{"formula": "ScNiSi", "sg": "Pnma, no. 62", "xc": "DFT-r2SCAN", "Bader volume averaged over Sc sites [Å3]": 10.5, "Bader volume averaged over Ni sites [Å3]": 15.7, "Bader volume averaged over Si sites [Å3]": 17.9}
{"formula": "Pd3Pt2Au", "sg": "P4/mmm, no. 123", "xc": "DFT-r2SCAN", "remark": "metallic, and in good metals electrons carry most of the heat", "B/G ratio": 3.77, "longitudinal wave speed cL [km/s]": 4.11, "transverse speed of sound [km/s]": 1.82, "Debye velocity [km/s]": 2.05, "θ_Debye [K]": 245, "κL,min [W/(m·K)]": 0.69}
{"formula": "La6Ir4Pd", "sg": "I-42m, no. 121", "xc": "DFT-r2SCAN", "Bader volume averaged over La sites [Å3]": 23.0, "Bader volume averaged over Ir sites [Å3]": 30.7, "Bader volume averaged over Pd sites [Å3]": 22.2}
{"formula": "K4Ce3PaS8", "sg": "R-3m, no. 166", "xc": "r²SCAN+rVV10", "magnetic moment per atom [μB/atom]": 0.3}